Computed values

Cu5Y2Zn5 in Pmmm by r2SCAN => mean Y Bader volume 15.8 Å³, mean Cu Bader volume 15.0 Å³, mean Zn Bader volume 15.7 Å³
CH14CoN11O7 in I41md by r2SCAN+rVV10 => n(Co 3d) per atom summed over filled states 7.4, occupied Co 3d band centre relative to the VBM -0.84 eV, n(C 2p) per atom summed over filled states 2.1, occupied C 2p band centre relative to the VBM -5.66 eV, n(O 2p) per atom summed over filled states 4.5, occupied O 2p band centre relative to the VBM -3.50 eV
Cl6NpSn in R-3 by r2SCAN+rVV10 => energy above hull (E_hull) 53 meV/atom, cohesive energy Ec 3.84 eV per atom, volumetric mass density 4.08 g/cm3, formation enthalpy with spin-orbit coupling -1.804 eV per atom
strontium metasilicate in P212121 by r2SCAN => energy above hull (E_hull) 45 meV/atom, cohesive energy Ec 6.22 eV per atom, volumetric mass density 3.82 g/cm3 [experiment: SrSiO3 (monoclinic, C2/c): density = 3.65 g/cm³]
YSc5Zn6 in Immm by r2SCAN => ε2 at 0.5 eV excluding the intraband (Drude) term 16, ε2 at 0.75 eV excluding the intraband (Drude) term 5.0, ε2 at 1 eV excluding the intraband (Drude) term 6.1, ε2 at 1.25 eV excluding the intraband (Drude) term 19, ε2 at 1.5 eV excluding the intraband (Drude) term 21, ε2 at 2 eV excluding the intraband (Drude) term 17
Cl6InK2Tl in R3 by r2SCAN+rVV10 => energy above hull (E_hull) 48 meV/atom, cohesive energy Ec 3.22 eV per atom, volumetric mass density 3.27 g/cm3, formation enthalpy with spin-orbit coupling -1.731 eV per atom
Cl6CoIrTl in C2 by r2SCAN+U+rVV10 => energy above hull (E_hull) 38 meV/atom, volumetric mass density 4.71 g/cm3, formation enthalpy with spin-orbit coupling -0.874 eV per atom
Ba4Co3NbO12 in P1 by r2SCAN+U shifted to the HSE06 gap => long-wavelength limit of the optical refractive index n∞ 2.35, high-frequency dielectric constant ε∞ 5.54, n(589 nm) 2.52, optical anisotropy Δn in the long-wavelength limit 0.132, 589 nm birefringence 0.189, direct absorption edge (α = 1 μm⁻¹) 2.53 eV
Cs2O7Pu2Sr in Aem2 by r2SCAN+U => n(O 2p) per atom summed over filled states 4.8, occupied O 2p band centre relative to the VBM -2.23 eV
NiSb2Ti4 in I4/mcm by r2SCAN => mean Ti Bader volume 12.0 Å³, mean Ni Bader volume 17.4 Å³, mean Sb Bader volume 32.1 Å³
Ni7Sc in P-6m2 by r2SCAN => 450 nm reflectance 49 %, 550 nm reflectance 59 %, 633 nm reflectance 65 %, 650 nm reflectance 66 %
Au8Pd in I4/mmm by r2SCAN => incompressibility 159 GPa